Within r²SCAN+rVV10, IrSBr [Pmmn, orthorhombic] is found to have a formation energy of -0.43 eV/atom.
Within r²SCAN, Cu7Be4Zn3 [P4/mmm, tetragonal] is found to have a formation energy of -0.11 eV/atom.
Within r²SCAN+rVV10, MnThO [P21/m, monoclinic] (spin-restricted) is found to have a formation energy of -1.53 eV/atom.
Within r²SCAN, Li2CuAuO4 [P-1] is found to have a formation energy of -1.10 eV/atom.
Within r²SCAN, PdAlS2 [P21/m, monoclinic] is found to have a formation energy of -0.74 eV/atom.
BeC2N4H2 [I-4] was studied in GGA-PBE, where its formation energy equals -0.21 eV/atom.
LiV4S8 [P-3m1, trigonal] was studied in GGA-PBEsol, where its formation energy equals -1.03 eV/atom.
MgAu2O4 [P-42c, tetragonal] was studied in r²SCAN, where its formation energy equals -0.82 eV/atom.
BeTiN2 [P3m1, trigonal] was studied in r²SCAN+rVV10, where its formation energy equals -1.49 eV/atom.
Within r²SCAN+rVV10, Cu2CdO4 [C2/m] is found to have a formation energy of -0.79 eV/atom.
D03 FeCo3 was studied in r²SCAN, where its formation energy equals -0.08 eV/atom.
Within r²SCAN+U, ordered Ba0.5Sr1.5NbMoO6 [P-4, tetragonal] is found to have a formation energy of -3.02 eV/atom.
Within r²SCAN+rVV10, SrZnOSe [R3m] is found to have a formation energy of -2.01 eV/atom.
Bi2GaO4Br [P4/nbm, tetragonal] was studied in r²SCAN+rVV10, where its formation energy equals -1.54 eV/atom.
Within r²SCAN, Y3RuAl3Si2 [P-62m] is found to have a formation energy of -0.81 eV/atom.
Within HSE, Dion–Jacobson perovskite RbSr2Nb3O10 is found to have a formation energy of -2.89 eV/atom.